DFT results

At the r2SCAN level, LuNi2Al3 in P6/mmm shows an average Bader volume per Lu atom of 14.9 Å³, an average Bader volume per Ni atom of 23.4 Å³ and an average Bader volume per Al atom of 9.9 Å³.

At the r2SCAN+rVV10 level, PbSe3 in P21/m shows an average Bader volume per Pb atom of 26.1 Å³ and an average Bader volume per Se atom of 30.7 Å³.

According to r2SCAN+rVV10, TlInSn2Br6 in R3 has an average Bader volume per Tl atom of 33.4 Å³, an average Bader volume per In atom of 33.1 Å³, an average Bader volume per Sn atom of 26.1 Å³ and an average Bader volume per Br atom of 37.0 Å³.

According to r2SCAN, ZrTi2AuO in #123 has an average Bader volume per Zr atom of 13.9 Å³, an average Bader volume per Ti atom of 11.7 Å³, an average Bader volume per Au atom of 29.2 Å³ and an average Bader volume per O atom of 9.9 Å³.

According to r2SCAN, NbPd4Au2 in #1 has an average Bader volume per Nb atom of 12.7 Å³, an average Bader volume per Pd atom of 15.7 Å³ and an average Bader volume per Au atom of 17.8 Å³.

At the r2SCAN level, Na3CuO2 in Ibam shows an average Bader volume per Na atom of 8.5 Å³, an average Bader volume per Cu atom of 19.1 Å³ and an average Bader volume per O atom of 18.0 Å³.

At the r2SCAN level, Na2Sr3ZrO6 in #12 shows an average Bader volume per Na atom of 8.4 Å³, an average Bader volume per Sr atom of 16.5 Å³, an average Bader volume per Zr atom of 10.7 Å³ and an average Bader volume per O atom of 16.6 Å³.

According to r2SCAN, YHfGe4 in #38 has an average Bader volume per Y atom of 15.4 Å³, an average Bader volume per Hf atom of 14.6 Å³ and an average Bader volume per Ge atom of 21.8 Å³.

At the r2SCAN level, MnFeAl12 in #38 shows an average Bader volume per Mn atom of 30.0 Å³, an average Bader volume per Fe atom of 31.3 Å³ and an average Bader volume per Al atom of 12.2 Å³.

At the r2SCAN+rVV10 level, Ba2PbSbAs in #11 shows an average Bader volume per Ba atom of 31.6 Å³, an average Bader volume per Pb atom of 39.1 Å³, an average Bader volume per Sb atom of 50.0 Å³ and an average Bader volume per As atom of 42.4 Å³.

According to r2SCAN, ScZr2Pd9 in #123 has an average Bader volume per Sc atom of 10.0 Å³, an average Bader volume per Zr atom of 12.4 Å³ and an average Bader volume per Pd atom of 17.3 Å³.

According to r2SCAN, K2Zr(OH)6 in #148 has an average Bader volume per K atom of 19.1 Å³, an average Bader volume per Zr atom of 10.1 Å³, an average Bader volume per O atom of 16.8 Å³ and an average Bader volume per H atom of 1.8 Å³.